Computed values

At the r2SCAN level, CaScRh3Si (R-3m) shows a net moment of 0.00 μB per atom.

At the r2SCAN level, RbFeAl2F9 (Cmmm) shows a net moment of 0.00 μB per atom.

According to r2SCAN, Os2Si (Fm-3m) has a net moment of 0.00 μB per atom.

According to r2SCAN, Hf3Os3Si2As (P-6) has a net moment of 0.00 μB per atom.

According to r2SCAN+U, FeO2 (I-42d) has a net moment of 0.00 μB per atom.

At the r2SCAN level, Ti3Fe3BeGe2 (P-62m) shows a net moment of 0.00 μB per atom.

At the r2SCAN+rVV10 level, AgCuI2 (P-42m) shows a net moment of 0.00 μB per atom.

According to r2SCAN+D4, anti-CdI2-type Ag2O (remark: the magnetic order is undecided) has a net moment of 0.12 μB per atom.